Simulation summary

We ran harmonic transition-state theory on RPBE//rev-vdW-DF2 on N2H4(ads) → NH2NH(ads) + H(ads) on Mo(110) at a NH precoverage of 12.5 nm⁻² (slab area 1.12 × 10⁻¹⁴ cm² per cell) (remark: the barrier may be too high, as the path starts above the reactants' lowest state) and found that its log10 of the backward rate constant in site⁻¹ s⁻¹ at 300 °C and unit coverages is -1.2. We ran harmonic transition-state theory on r2SCAN+rVV10//rev-vdW-DF2 on the formation of Ir* and F* from IrF* on the Ir(211) surface with B preadsorbed at an areal density of 16.4 nm⁻² (slab area 1.09 × 10⁻¹⁴ cm² per cell) (remark: the same calculation in rev-vdW-DF2 missed its lab check on clean surfaces' barriers; the surface itself rearranges; an adsorbed state may be short-lived; the saddle has no imaginary mode on a rigid slab) and found that its log10 of the backward rate constant in site⁻¹ s⁻¹ at 300 °C and unit coverages is -4.4.